r2SCAN run on amorphous InGaZnO4 (cooled at 3 K/ps), O atom (bonded to 3 Ga; 2.90 Å from the defect) at an O vacancy holding one H (charge +1; as H on metal; the missing O was bonded to 1 In, 1 Ga and 2 Zn; nearest metals Zn at 1.8 Å, In at 2.2 Å, Zn at 2.3 Å, Zn at 3.0 Å and Ga at 3.1 Å) (remark: such values missed their lab check; a learned potential made the glass) finished: NQCC C_Q for ¹⁷O = 5.06 MHz, EFG tensor asymmetry = 0.65
r2SCAN run on TaN (WC-type), (11-21) twin boundary, O on N site, area per solute atom of 0.66 nm² (remark: not checked against measurements; the host has moments that may be an artifact) finished: effect of solute on work of separation, per solute atom, Rice-Wang (positive = cohesion-enhancing, negative = embrittling), ground-state solute site on either fracture surface = -1.65 eV, ΔW_sep (solute at its lowest-energy fracture-surface site) = -0.40 J m⁻², segregation energy at the free surface for the solute in its preferred site on either fracture surface, zero at a substitutional site in bulk TaN (negative = segregates) = -2.25 eV
PBEsol run on Ba-doped SrTiO₃ perovskite (1 Ba replacing Sr per 4 f.u.), Pm phase under (001) epitaxial strain of +2%, referred to pseudocubic axes a ≤ b (remark: the same calculation in PBEsol on the r2SCAN+rVV10 structure missed its lab check; functionals give different space groups; for one orientation of the dopants) finished: high-frequency dielectric constant along a = 5.63, high-frequency relative permittivity ε_∞ in the b direction = 5.63, high-frequency dielectric constant along c = 6.10
optB88-vdW//rev-vdW-DF2 run on surface reaction MoOCl₄(ads) + Si(CH₃)₃(ads) → MoOCl₃(ads) + SiCl(CH₃)₃(ads) on Mo(110) (remark: the same calculation in rev-vdW-DF2 missed its lab check; the barrier may be far too high, as the path may not begin at the reactant's lowest pose; only an estimate, as no saddle converged) finished: E_a relative to separately adsorbed reactants = 2.12 eV
r2SCAN+rVV10 run on amorphous TiO₂ surface with an OH density of 4.1 nm⁻², reaction MoCl5 → MoCl4* + Cl* at a full inhibitor layer of butylphosphonic acid (bound by BuPO3H2 + OH* → PC4H10O3* + H2O; 3.4 per nm²), 1.46 nm² periodic slab model (remark: an unconfirmed saddle; one patch of a glass that a learned potential made) finished: Bader charge of the reacting Ti atom at the transition state = 2.34 e, Bader charge of the reacting O atom at the transition state = -1.03 e, Bader charge of the reacting Mo atom at the transition state = 2.09 e, Bader charge of the reacting Cl atom at the transition state = -0.38 e
transition-state theory with Eckart tunneling on ωB97M-V//ωB97X-D3(BJ) run on gas-phase insertion SiH(N(CH3)2)3 + SiH2 → CH3N(CH3)Si(N(CH3)2)(SiH3)N(CH3)CH3 (remark: this method missed its lab check on rates; in ωB97M-V at 300 °C it's limited by collisions, so only an upper bound; overstated, as the saddle lies below the reactants; may be far slower at low pressure) finished: log10 of the per-collision reaction probability at 100 °C in the high-pressure limit = 0.0, log10 of the per-collision reaction probability at 200 °C in the high-pressure limit = 0.0, log10 of the per-collision reaction probability at 300 °C in the high-pressure limit = 0.0, log10 of the per-collision reaction probability at 400 °C in the high-pressure limit = -0.2
harmonic transition-state theory on RPBE//rev-vdW-DF2 run on reaction HBr* → Br* + H* on Mo/N-terminated β-Mo2N(001) (remark: the saddle is mainly another motion than the bond's breaking) finished: 200 °C forward rate constant, log10(k/s⁻¹) = 12.3, 300 °C forward rate constant, log10(k/s⁻¹) = 12.4, 400 °C forward rate constant, log10(k/s⁻¹) = 12.4, common logarithm of the rate constant of the back reaction in s⁻¹ per site, at 300 °C and unit coverages = -4.7, base-10 logarithm of the reactive sticking coefficient at 300 °C = -2.1
optB88-vdW on rev-vdW-DF2 geometries run on bare Au(111), ordered monolayer of the phosphonic acid C18H39O3P (R-PO(OH)2 → RPO3H* + ½ H2, R = octadecyl) (remark: this kind of calculation missed its lab check; without the herringbone reconstruction) finished: surface coverage that minimizes the energy per molecule (out of 3.43, 3.92 and 4.58) = 4.58 molecules/nm²
r2SCAN+rVV10 run on wurtzite Al₀.₇₅Sc₀.₂₅N carrying Mg on the cation sublattice at 4.17% site occupancy and O on the anion sublattice at 4.17% site occupancy, zero external stress, random alloy modelled by one Al₃₄Sc₁₂Mg₂N₄₆O₂ SQS finished: static dielectric constant perpendicular to c at fixed strain = 9.02, clamped static relative permittivity along the c axis = 12.15
r2SCAN+rVV10 with HSE06 band edges run on GaSb (gallium antimonide), N interstitial (Nᵢ) (remark: a further charge may be stable; a lower state may be missing) finished: maximum stable charge state, q_max = 0.00 e, lowest stable charge state = -1 e
rev-vdW-DF2 run on SiO₂(101) (α-cristobalite, 4.9 single silanols/nm²), band of the symmetric C-H stretch of CH3 bonded to N (4 modes per cell) at the reacting site before the step O-Hf(C5H5)(NMe2)2* → O-HfH(C5H5)(NMe2)* + MeN=CH2 (earlier: HfCp(NMe2)3 binds at O-H and loses NMe2 as HNMe2), slab model with a cell area of 1.6 nm² (remark: such values missed their lab check in r2SCAN+rVV10) finished: intensity-weighted average harmonic wavenumber = 2871 cm⁻¹
PBEsol on r2SCAN+rVV10 geometries run on a shorted capacitor of polar (Pca21) Hf0.5Zr0.5O2 (001) between Mo(110) electrodes, 8 cation planes thick, ordered alloy, bcc Mo strained to fit the film, abrupt single-domain model, polarization counted from cubic fluorite, with 1/2 O added for each outermost cation at its top interface, polarized away from the top interface (remark: not checked against measurements) finished: top-contact Schottky barrier for electrons minus that of the stoichiometric contact = -0.20 eV
PBE0-D3(BJ)//ωB97X-D3(BJ) run on electron-induced dipolar dissociation of gaseous ZrOF into O⁻ and ZrF⁺ (remark: not checked against measurements) finished: minimum energy thermochemically required for the reaction at 0 K = 12.94 eV
one-shot HSE06 on r2SCAN+rVV10 orbitals and geometries run on free-standing (01-11) film of 6 cation layers cut from hexagonal (P-3m1) La2O3, Miller indices referred to a 3.9 × 3.9 × 6.1 Å cell, 2×1 surface cell, 5 H₂O adsorbed per 55 Å² cell on each surface (remark: this method missed its lab check; sensitive to the arrangement of H; the k-mesh can miss a band edge) finished: average bulk-referenced IP of the two surfaces = 6.60 eV
ωB97M-V/SMD//B3LYP-D4 with no outer waters run on aqueous conversion of [SiO(H2SiO4)(H3SiO4)(OH)]²⁻ (tetrahedral, singlet, ligand bound by 2 O, protonated at O ×5) to [Si(H2SiO4)2(OH)2]²⁻ (tetrahedral, singlet, ligand bound by 2 O, protonated at O ×4), balanced by liquid water; ligand, in any protonation state: silicate (remark: not checked against measurements) finished: standard Gibbs energy change at 25 °C = 9.2 kJ/mol
PBE0-D3(BJ)//ωB97X-D3(BJ) run on gaseous FeCpCl(CO)2, name: dicarbonylchloro(cyclopentadienyl)iron (remark: not checked against measurements) finished: vertical ionization potential = 7.80 eV, IP_ad = 7.56 eV, vertical electron affinity EA_v = 0.79 eV, adiabatic electron affinity EA_ad = 1.49 eV, first VDE of the corresponding monoanion = 2.17 eV
r2SCAN+rVV10 run on unsupported (111) nanosheet comprising 2 cationic layers of m-Hf₀.₅Zr₀.₅O₂ (P21/c), 4 H₂O adsorbed on each side of the slab per 49 Å² cell, alternating Hf and Zr cation planes (remark: not checked against measurements; sensitive to the arrangement of H) finished: average bond length of OH bonded to 2 cations on the surface with the higher vacuum level = 2.15 Å, average Bader charge q(OH) at sites with 2 nearest-neighbour cations on the face of higher vacuum level = -0.70 e, average bond length d of H₂O with 1 cation neighbor on the higher-vacuum-level side = 2.42 Å, atoms-in-molecules (AIM) charge averaged over H₂O species bonded to 1 cation on the face with the higher-lying vacuum level = 0.01 e
r2SCAN run on P21/c Hf₀.₅Zr₀.₅O₂ with 12.5% of the cations replaced by In, charge-balanced by O vacancies at 3.12% site concentration, zero external stress, random alloy modelled by one Hf₁₄Zr₁₄In₄O₆₂ SQS (remark: not checked against measurements) finished: calculated band gap (counting any defect levels) = 4.06 eV
transition-state theory on r2SCAN+rVV10 (no better than guessing on published processes) run on wurtzite CoO(0001) with 5.7 bridging OH per nm² (a model of cobalt's native oxide) versus methylated amorphous SiO2 (a model of SiOCH), with 2.8 Si-CH3 and 1.4 OH per nm², initial uptake of bis(ethylcyclopentadienyl)ruthenium after the inhibitor butanethiol (100 Pa; a layer with a one-molecule gap in each cell wherever it stays), precursor partial pressure 10 Pa (remark: this method missed its lab check on sticking probabilities; first steps on ideal surfaces, not a film's selectivity; one patch of a glass that a learned potential made; the slab may have a lower form; this approach missed its lab check on selectivity; uptake on SiOCH may be too high; uptake on oxidised Co may be too low) finished: orders of magnitude in uptake-rate ratio, oxidized Co over SiOCH, at 250 °C = -11.0, orders of magnitude in uptake-rate ratio, oxidized Co over SiOCH, at 350 °C = -10.1
r2SCAN+rVV10 run on H-covered 4H-SiC(0001), neutral N atom on Si's site, 0.98 nm² cell (remark: charges from the smooth valence density) finished: Bader charge of the N atom (in the top atomic layer, without that site's H) = -0.74 e
r2SCAN+rVV10 run on amorphous Al2SiO5, reaction Si-O + NH3 → Si-NH2 + H-O of one molecule with one Si-O bond, at one 1.57 Å bond picked for a low transition state, with the attacked Si bonded to 4 O, and the leaving O to 1 Si and 1 Al at an angle of 147° to the bond, with the molecule beside it, before it reacts (remark: a learned potential made the glass; other bonds change too) finished: internuclear distance r between the attacked silicon and the leaving oxygen = 1.58 Å, distance between the attacked Si and the N of the molecule = 2.95 Å, distance d(N–H) between the molecule's N and the H being transferred = 1.03 Å, separation between the departing oxygen and the hydrogen being transferred = 1.89 Å
transition-state theory on r2SCAN+rVV10 run on amorphous HfO₂ surface with an OH density of 6.7 nm⁻², reaction Hf(NMe2)4 → HfC8H24N4(H)* (in which the surface's O-H bond parts, with what it took from the surface in brackets; Hf(NMe2)4 = tetrakis(dimethylamido)hafnium) at a full inhibitor layer of pivalic acid (bound by tBuCOOH + OH* → C5H9O2* + H2O; 3.3 per nm²), 1.19 nm² slab cell, gas phase at 10 Pa (remark: not checked against measurements; an unconfirmed saddle; one patch of a glass that a learned potential made; with estimated vibrations) finished: log10 of the frequency factor for reaction of the adsorbed molecule in s⁻¹ at 250 °C = 9.9, log10 of the forward rate constant from the adsorbed state (s⁻¹) at 250 °C = -6.1
DD-RSH-CAM run on InAl₇N₈ in No. 8, P on the N site (P_N), chemically ordered alloy, 2a site, 4 Al neighbors, mean bond length 1.94 Å finished: zero-phonon line (ZPL) for electron capture at q = +1 = 3.93 eV, relaxation energy E_rel (electron capture, initial charge +1) = 0.86 eV, mean phonon energy E_ph for capture of an electron by the +1 charge state = 61 meV, lower bound on the HR factor for electron capture at charge +1 = 14.1, classical barrier for nonradiative electron capture in the +1 charge state = 2.74 eV, emission peak energy for radiative electron capture in charge state +1 = 3.07 eV
transition-state theory on optB88-vdW//r2SCAN+rVV10 run on amorphous WO3 with 4.1 OH per nm² (a model of tungsten's native oxide), reaction butanal → C4H7O* + H* (by C-H scission), 1.46 nm² cell, gas at 10 Pa (remark: r2SCAN+rVV10 missed its lab check on sticking probabilities; a higher saddle may lie on the way; an unconfirmed saddle; its electronic state is in doubt; one patch of a glass that a learned potential made; with estimated vibrations) finished: log10 of the forward rate constant from the adsorbed state (s⁻¹) at 250 °C = -10.8